First-principles data

| compound | symmetry | system | method | remark | result |
|---|---|---|---|---|---|
| cubic carbon | Fd-3m | Cu_C | r2SCAN with HSE06 band edges | - | transition level above valence band (-1/-2) 4.15 eV; transition level below conduction band (-1/-2) 1.15 eV |
| monoclinic YAl3N4 | Cm | - | r²SCAN | - | nearest neighbours (Al–N) 1.85 Å; nearest neighbours (Y–N) 2.12 Å |
| hexagonal RbZnBe3F9 | P-6c2 | Zn_i | HSE06 | further charges may be stable | transition level above valence band (+2/0) 4.81 eV; transition level below conduction band (+2/0) 3.99 eV |
| monoclinic Sc2Mn3Ru | C2/m | (20-1)-oriented surface, terminated by a half layer of Mn, with Sc beneath | r²SCAN | - | moment within spheres of topmost atoms (Mn) 4.02 μB |
| triclinic BaMnP2O7 | P-1 | (01-1)-oriented surface, O-terminated, with O and Ba beneath | r2SCAN+U | - | filled surface states above valence top 0.59 eV; empty surface states below conduction bottom 0.15 eV; tensile surface stress averaged over directions -0.4 N/m |
| BaMg5Bi4 | P-3m1 | C on Bi's site, site 2d at 1/3 2/3 0.4, in the growth that favours it most | r2SCAN+rVV10 with HSE06 band edges | - | formation energy with Fermi level at valence band top (charge 0) 2.32 eV; formation energy with Fermi level at valence band top (charge -1) 2.33 eV |
| α-aluminium oxide | R-3c | nearest-neighbor Mg_Al–Mg_Al pair | r²SCAN | - | lowest energy found relative to the nearest pair (charge -2, 3.85 Å apart) -0.19 eV |
| orthorhombic dicobalt arsenide | Amm2 | (131)-oriented surface, terminated by 0.5 As (out of CoAs), with 2 As beneath and, on the other side, terminated by CoAs0.5 (out of CoAs), with 3 Co beneath | r²SCAN | - | mean surface energy 1.27 J/m²; mean tensile surface stress averaged over directions 2.1 N/m |
| monoclinic Ca6Bi2AsP | P21/c | C_As | r2SCAN+rVV10 with HSE06 band edges | - | transition level above valence band (+1/0) 0.06 eV; transition level below conduction band (+1/0) 1.31 eV; transition level above valence band (0/-1) 0.63 eV; transition level below conduction band (0/-1) 0.74 eV |
| monoclinic Na2BeGeO4 | P21/c | (102)-oriented surface, NaO-terminated, with Na beneath, from the bulk band edges | r²SCAN | - | ionization potential 6.00 eV |
| monoclinic dirubidium tungstate | C2/m | Rb_i | r2SCAN with HSE06 band edges | further charges may be stable | unpaired electrons (charge +1) 0.00; unpaired electrons (charge 0) 1 |
| rhombohedral MgZr2 | R-3m | (0001)-oriented surface, terminated by a half layer of Mg, with Zr beneath | r²SCAN | - | tensile surface stress averaged over directions 1.1 N/m |
| rhombohedral potassium lanthanum sulfide | R-3m | Cl_S | HSE06 | - | transition level above valence band (+1/0) 3.42 eV; transition level below conduction band (+1/0) 0.07 eV |
| orthorhombic SrCuScS3 | Cmcm | Mg_Sc | HSE06 | - | transition level above valence band (0/-1) 0.03 eV; transition level below conduction band (0/-1) 1.86 eV |
| orthorhombic CaRhO3 | Cmcm | neutral V_Rh, Rh-rich conditions | r²SCAN | - | formation energy 4.63 eV |
| Bi2(SO4)(TeO3)2 | C2/c | N on O's site, site 8f at 0.2 0.39 0.01 | r2SCAN with HSE06 band edges | further charges may be stable | transition level above valence band (+3/-1) 1.72 eV; transition level below conduction band (+3/-1) 3.23 eV |
| zincblende gallium monophosphide | F-43m | Si_P | HSE06 | shallow levels aren't counted | highest stable charge 0 e; lowest stable charge -1 e |
| hexagonal molybdenum sulfoselenide | P-6m2 | S_i, optimal growth conditions for forming the defect | r2SCAN+rVV10 with HSE06 band edges | further charges may be stable | formation energy with Fermi level at valence band top (charge 0) 3.43 eV; formation energy with Fermi level at valence band top (charge -1) 5.02 eV; formation energy with Fermi level at valence band top (charge -2) 6.08 eV |
| cubic scandium(III) oxide | Ia-3 | nearest-neighbor V_O–V_O pair | HSE06 | at or just beyond a band edge in HSE06 | transition level above valence band (-1/-2) 5.71 eV; transition level below conduction band (-1/-2) -0.01 eV |
| monoclinic TiGe2O6 | C2/c | (100)-oriented surface, terminated by a half layer of O, with Ge, a half layer of O and O beneath | r²SCAN | - | tensile surface stress averaged over directions -0.7 N/m |
| hexagonal gallium mononitride | P63mc | iron interstitial migration, wurtzite, 2+ charge state, unpaired electrons: 4 | HSE06 | - | migration barrier (within the (0 0 1) plane) 1.03 eV |
| rubidium chloride | - | Schottky-type pair of vacancies, rock-salt | r²SCAN | - | formation energy (far apart and fully charged) 2.21 eV |
| rhombohedral Ga3VO7 | R3m | Va_O, 9b (0.2, 0.8, 0.77) | HSE06 | further charges may be stable; The perfect crystal gains by a distortion that a defect or a carrier set off in another calculation, so it is probably unstable at 0 K, and these numbers are for the undistorted form | transition level above valence band (+2/+1) 2.98 eV; transition level below conduction band (+2/+1) 2.01 eV; transition level above valence band (+1/0) 4.87 eV; transition level below conduction band (+1/0) 0.12 eV |
| cubic barium indium niobate | Fm-3m | K_Ba | HSE06 | - | transition level above valence band (+1/-1) 0.51 eV; transition level below conduction band (+1/-1) 4.61 eV |
| rhombohedral dibismuth tritelluride | R-3m | Cr_Bi | HSE06 | - | transition level above valence band (0/-1) 0.67 eV; transition level below conduction band (0/-1) 0.19 eV |
| Mg3ZnO4 | P4/mmm | Cl on O's site, site 1d at 0.5 0.5 0.5 | r2SCAN with HSE06 band edges | - | transition level below conduction band (+1/0) 0.03 eV |
| YMn2O5 | Pbam | neutral O vacancy, site 4h at 0.15 0.07 0.5, O-rich | r2SCAN+U | - | formation energy 2.92 eV |
| HfTiCu2Si4 | P4mm | (100) surface, ending in HfCuSi2 over TiCuSi2 | r²SCAN | - | work function 4.48 eV |
| monoclinic La5Ir2O12 | C2/m | (11-2)-oriented surface, O-terminated, with IrO4 beneath | r²SCAN | - | surface energy 0.84 J/m2 |
| As2Se2S | C2/m | F on Se's site, site 4i at 0.48 0 0.72, in the growth that favours it most | r2SCAN+rVV10 with HSE06 band edges | - | formation energy with Fermi level in mid gap 0.77 eV |
| hcp hafnium metal | P63/mmc | isolated Au impurity | r²SCAN | it replaces Hf | heat of solution from its element -0.48 eV; heat of solution at saturation 0.90 eV; change of volume -7.5 Å³ per solute atom |
| orthorhombic SrAgZn | Imm2 | (101)-oriented surface, terminated by a half layer of Ag, with Sr beneath and, on the other side, terminated by a half layer of Ag, with 2 Zn beneath | r²SCAN | - | mean surface energy 0.82 J/m²; mean tensile surface stress averaged over directions 0.0 N/m |